DFT results

At the RPBE at r²SCAN's lattice level, a phosphorus-on-nitrogen substitution complexed with a calcium-on-gallium substitution (P$_\text{N}$–Ca$_\text{Ga}$) in wurtzite GaN in P6$_{3}$mc (charge +1, C1 symmetry, local vibrational mode: the 2nd highest of 3, in a phonon gap) (remark: its lab check passed, but had no case like this) shows a harmonic frequency of 437 1/cm.
At the B2GP-PLYP-D3(BJ)//ωB97X-D3(BJ) level, the gas-phase dissociative electron attachment e⁻ + ZrCl3(O2CH) → ZrCl3 + O2CH⁻ (remark: not checked against measurements) shows an E$_{th}$ (thermochemical, 0 K) of 1.87 eV.